Calculated properties

r²SCAN predicts that a (100)-cut slab of InPd₂Sb (about 8 Å thick, orientation given in the ordered crystal's axes, with tin in place of the outermost indium) has a D(E) averaged from about 0.2 eV below to about 0.2 eV above EF of 0.396 states/eV per atom.
GGA-PBEsol predicts that the (100) surface of AlCuNi (space group Imm2) (d_slab = 9.7 Å) has a D(E) averaged from about 0.2 eV below to about 0.2 eV above EF of 0.506 states/eV per atom.
GGA-PBEsol gives the (101̄0) surface of CoCuSn₂ (space group P3̄m1) (d_slab = 10.3 Å) a D(E) averaged from about 0.2 eV below to about 0.2 eV above EF of 0.733 states/eV per atom.
GGA-PBEsol predicts that a (0001)-cut slab of CrSn₂ (about 10 Å thick, with tungsten in place of the outermost chromium) has a D(E) averaged from about 0.2 eV below to about 0.2 eV above EF of 0.705 states/eV per atom, a spin polarisation near the Fermi level of -1.43 % and a max. atomic spin moment ms of 2.856 μB.
GGA-PBE predicts that fcc Ru has a D(E) averaged from about 0.2 eV below to about 0.2 eV above EF of 1.111 states/eV per atom and a ⟨vF⟩ of 6.653 10⁵ m/s.
GGA-PBEsol predicts that the (001) surface of γ-Ni (d_slab = 8.7 Å) has a D(E) averaged from about 0.2 eV below to about 0.2 eV above EF of 1.702 states/eV per atom, a spin polarisation near the Fermi level of -79.39 % and a max. atomic spin moment ms of 0.715 μB.
r²SCAN gives the (110) surface of B2 FeTi (d_slab = 4.1 Å) a D(E) averaged from about 0.2 eV below to about 0.2 eV above EF of 1.298 states/eV per atom.
AM05 gives the (112̄0) surface of Cu₂InSb (space group P6̄m2) (d_slab = 8.4 Å) a D(E) averaged from about 0.2 eV below to about 0.2 eV above EF of 0.499 states/eV per atom.
WC predicts that TiW4 (space group R-3m) has a D(E) averaged from about 0.2 eV below to about 0.2 eV above EF of 0.452 states/eV per atom.
WC predicts that NiAs-type NiTe has a D(E) averaged from about 0.2 eV below to about 0.2 eV above EF of 0.640 states/eV per atom.
GGA-PBE predicts that a (100) film of Al2Cd (about 9 Å thick ({110} on the underlying cubic axes), with Ge for the outermost Cd) (remark: doubtful) has a D(E) averaged from about 0.2 eV below to about 0.2 eV above EF of 0.428 states/eV per atom.
PW91 gives the (111) surface of CaF2-type NiSi₂ (d_slab = 15.6 Å) a D(E) averaged from about 0.2 eV below to about 0.2 eV above EF of 0.323 states/eV per atom.
rev-vdW-DF2 predicts that the (110) surface of rock-salt InP (space group Fm-3m) (5.8 Å film) has a D(E) averaged from about 0.2 eV below to about 0.2 eV above EF of 0.647 states/eV per atom.
WC gives the (001) surface of rutile-type MoO₂ (d_slab = 4.0 Å) a D(E) averaged from about 0.2 eV below to about 0.2 eV above EF of 0.287 states/eV per atom.
GGA-PBE gives the (100) surface of NbSi₂Ti (space group Immm) (d_slab = 3.6 Å) a D(E) averaged from about 0.2 eV below to about 0.2 eV above EF of 1.150 states/eV per atom.
GGA-PBE gives C₅Mo₄W (space group Amm2) a D(E) averaged from about 0.2 eV below to about 0.2 eV above EF of 0.199 states/eV per atom.